First-principles data

- Ba2P(0001) surface in #166: DFT (r2SCAN) surface energy 0.23 J/m2
- Cr4ZrN5(0001) surface in #166: DFT (r2SCAN) surface energy 2.81 J/m2
- SnGe15Si8(001) surface in #111: DFT (r2SCAN) surface energy 1.03 J/m2
- Sr3SbBr3(100) surface in #214: DFT (r2SCAN) surface energy 0.26 J/m2
- SrRhAl4(010) surface in #63: DFT (r2SCAN) surface energy 0.94 J/m2
- Y3Cd2Ga4Ge2(0001) surface in #164: DFT (r2SCAN) surface energy 0.72 J/m2
- Ca2B2S5 in C2/c, (001) surface: DFT (r2SCAN) surface energy 0.46 J/m2
- TiGe2O6(010) surface in #60: DFT (r2SCAN) surface energy 1.28 J/m2